Computed values

* V$_{4}$Ga$_{2}$BC [Pm]: PBEsol average DOS within approximately ±0.4 eV of the Fermi level 0.510 states/eV per atom, mixing energy relative to V$_{2}$GaC and V$_{2}$GaB in the R3m structure -9.143 meV atom⁻¹
* Pt8Al21 [I41/a], Ni substituting for Pt (10-fold site), 1 in 16: optB88-vdW average DOS within approximately ±0.4 eV of the Fermi level 0.212 states/eV per atom
* ZrV$_{2}$Ga$_{4}$ [I4/mmm]: r2SCAN average DOS within approximately ±0.4 eV of the Fermi level 0.442 states/eV per atom, G$_{H}$ 96.83 GPa, Hill-averaged Young's modulus 237.7 GPa, C$_{11}$ 259.8 GPa, C$_{12}$ 124.9 GPa, C$_{13}$ 68.67 GPa
* NbPdSi [Pnma], cobalt dopant on a palladium site, on 1 of 8 sublattice sites: r²SCAN+rVV10 average DOS within approximately ±0.4 eV of the Fermi level 0.536 states/eV per atom
* Sc$_{3}$Fe$_{8}$Ga [R3m], platinum dopant on an iron site (site 2 of 4), 4.17% Pt-doped: HSE06 average DOS within approximately ±0.4 eV of the Fermi level 0.412 states/eV per atom, spin polarisation in the vicinity of the Fermi level -33.69 %, total spin magnetic moment of the cell 54.92 μ_B, highest spin magnetic moment among all atomic sites 3.114 μ_B
* BaZnAl3 [I4mm], neutral Al interstitial, 45-atom cell: r²SCAN+SOC average DOS within approximately ±0.4 eV of the Fermi level 0.296 states/eV per atom
* Mg4Zn3 [P6/mmm]: HSE03 average DOS within approximately ±0.4 eV of the Fermi level 0.285 states/eV per atom
* Au$_{3}$In [Fmmm]: TM average DOS within approximately ±0.4 eV of the Fermi level 0.306 states/eV per atom